DFT results

crystal & space group & method & spin splitting of the valence band [meV] & VB spin-splitting coefficient α [eV Å] & CB spin splitting [meV] & SOC-induced spin-splitting parameter α (conduction band) [eV Å] \\
\hline
rhombohedral Ca₃Y₃AgS₈ & #166 & r2SCAN with spin–orbit coupling & 0.00 & 0.00 & 0.00 & 0.00 \\